| formula | symmetry | case | theory | result |
|---|---|---|---|---|
| Al | Fm-3m | Hf on Al's site at the 1/2⟨110⟩ edge dislocation, Burgers vector 1/2⟨110⟩, line along ⟨112⟩, glide plane (111), one defect per 9.8 Å of line | PBEsol | Hf nearest-neighbour distance in bulk 2.86 Å; Lowdin charge of Hf, bulk -0.02 e |
| Ir | #225 | substitutional Hf on the Ir site at the 1/2⟨110⟩ 60° dislocation, Burgers vector 1/2⟨110⟩, line along ⟨110⟩, glide plane (111), one defect per 8.1 Å of line | PBEsol | Hf nearest-neighbour distance in bulk 2.7 Å; Lowdin charge of Hf, bulk -0.12 e |
| Mo | Im-3m | Hf on Mo's site at the 1/2⟨111⟩ edge dislocation, Burgers vector 1/2⟨111⟩, line along ⟨112⟩, glide plane (110), one defect per 7.7 Å of line | PBEsol | Hf nearest-neighbour distance in bulk 2.75 Å; Lowdin charge of Hf, bulk -0.17 e |
| NiAl | #221 | Hf substituting for Ni at the (110) antiphase boundary, with a shift of 1/2[1-11], after sliding sideways from the ideal structure | r2SCAN | d_min(Hf–X) at the site nearest the fault plane, X = any neighboring atom 2.566 Å; net atomic charge of Hf from Bader analysis, far from the fault 0.84 e; shortest interatomic distance to Hf at a site far from the fault 2.668 Å; relaxation volume at a bulk-like site far from the fault plane 16.0 Å3 |